Computed values

We ran rev-vdW-DF2//r2SCAN+rVV10 on the reaction Hf(NMe2)4 → HfC8H24N4(H)* (in which the surface's O-H bond parts, with what it took from the surface in brackets; Hf(NMe2)4 = tetrakis(dimethylamido)hafnium) at a full inhibitor layer of phenylphosphonic acid (bound by PhPO3H2 + OH* → PC6H5O3* + H* + H2O; 3.3 per nm²) on amorphous HfO₂ with 6.7×10¹⁴ OH/cm² (slab cell with a surface area of 1.19 nm²) (remark: not checked against measurements; one patch of a glass that a learned potential made) and found that its ΔETS (vs. separated reactants) is 0.49 eV, its barrier height measured from the adsorbed state is 1.32 eV and its ΔE_rxn (separated reactants → adsorbed products) is -0.32 eV.
We ran optB88-vdW//r2SCAN+rVV10 on the reaction O-H* + RuCpEt(CO)2 → O-RuEt(CO)2* + CpH (RuCpEt(CO)2 = dicarbonyl(cyclopentadienyl)(ethyl)ruthenium) at a full inhibitor layer of acetic acid (bound by AcOH + OH* → C2H3O2* + H2O; 3.4 per nm²), less one molecule per cell, on amorphous SiO₂ with 4.1×10¹⁴ OH/cm² (slab cell with a surface area of 1.45 nm²) (remark: not checked against measurements; one patch of a glass that a learned potential made; the slab has a lower form) and found that its ΔETS (vs. separated reactants) is 0.47 eV, its barrier height measured from the adsorbed state is 1.38 eV, its ΔETS = ETS(with inhibitor) − ETS(without inhibitor), best site on each surface is 0.34 eV, its ΔE_rxn (separated reactants → adsorbed products) is -0.20 eV and its ΔE_rxn (separated reactants → separated products) is 0.72 eV.
We ran rev-vdW-DF2//r2SCAN+rVV10 on the reaction CoCp(CO)2 → Co(CO)2* + C5H5* (CoCp(CO)2 = dicarbonyl(cyclopentadienyl)cobalt) on bare Cu(111) slab (slab cell with a surface area of 0.88 nm²) (remark: not checked against measurements; its electronic state is in doubt; the path was followed in a higher electronic state) and found that its ΔE_rxn (separated reactants → adsorbed products) is -0.66 eV.
When the reaction C3H7O* + H2 → iPrOH + H* at a full inhibitor layer of isopropanol (bound by iPrOH → C3H7O* + ½ H2; 3.8 per nm²) on bare Ru(0001) (1.57 nm² cell) is calculated with RPBE//r2SCAN+rVV10 (remark: r2SCAN+rVV10 missed its lab check on layers' densities and losses), the ΔE_rxn (separated reactants → adsorbed products) is -0.23 eV, the ΔE_rxn (separated reactants → separated products) is -0.91 eV and the gaseous product desorption energy is -0.68 eV.